Computed values

At the r²SCAN+rVV10 level, tetragonal Sr2MnTeO6 (#87) (remark: not the ground state) shows an energy of formation of -2.40 eV per atom.
At the PET-MAD-S 1.6 (machine-learned potential) level, hexagonal Ti4InSnC2 (#187) shows an energy of formation of -0.83 eV per atom.
According to hybrid DFT (HSE06), rhombohedral NaLi2Rh3S6 (#148) has an energy of formation of -1.00 eV per atom.
At the hybrid DFT (HSE06) level, tetragonal Hf2Pt2AlSb (#122) (remark: doubtful: it includes the strain energy of another functional's geometry) shows an energy of formation of -1.21 eV per atom.
According to DFT-PBEsol, tetragonal Hf2Pt12AlGa (#139) has an energy of formation of -0.86 eV per atom.
At the DFT (r2SCAN) level, Ta2CN (P-6m2) shows an energy of formation of -0.85 eV per atom.
According to MACE-MPA-0 (machine-learned potential), tetragonal Nb2Co2GaSb (#122) has an energy of formation of -0.30 eV per atom.
According to vdW-DF3-opt1, Ba6Mg2In (Fmmm) (remark: doubtful: it includes the strain energy of another functional's geometry) has an energy of formation of -0.15 eV per atom.